Simulation summary

* rhombohedral MnSiB2O6 (R-3): r2SCAN+U constant-volume specific heat (Cv, 298 K) 0.710 kJ/(kg K)
* orthorhombic ordered CaSe0.8S0.2 (Immm): r2SCAN+rVV10 constant-volume specific heat (Cv, 298 K) 0.430 kJ/(kg K)
* cubic Sc5AgSe8 (F-43m): r2SCAN+rVV10 constant-volume specific heat (Cv, 298 K) 0.342 kJ/(kg K)
* Ca3F7 (C2/m): DFT-r2SCAN constant-volume specific heat (Cv, 298 K) 0.870 kJ/(kg K)
* Au3F8 (P21/c): r2SCAN+rVV10 constant-volume specific heat (Cv, 298 K) 0.311 kJ/(kg K)
* orthorhombic Mg3Rb4H10 (Cmce): DFT-r2SCAN constant-volume specific heat (Cv, 298 K) 0.592 kJ/(kg K)
* monoclinic In2Se3 (diindium triselenide) (Cc): r2SCAN+rVV10 constant-volume specific heat (Cv, 298 K) 0.256 kJ/(kg K)
* orthorhombic PrK2Cl5 (Pnma): r2SCAN+rVV10 constant-volume specific heat (Cv, 298 K) 0.482 kJ/(kg K)
* monoclinic K3Rh(C2O4)2Cl2·4H2O (C2/m): DFT-r2SCAN constant-volume specific heat (Cv, 298 K) 0.864 kJ/(kg K)
* orthorhombic ZnCd2Te2Se (Cmc21): r2SCAN+rVV10 constant-volume specific heat (Cv, 298 K) 0.232 kJ/(kg K)
* hexagonal LiClO4·3H2O (P63mc): r2SCAN+rVV10 constant-volume specific heat (Cv, 298 K) 1.31 kJ/(kg K)
* Ba6N2Te3 (R-3c): r2SCAN+rVV10 constant-volume specific heat (Cv, 298 K) 0.214 kJ/(kg K)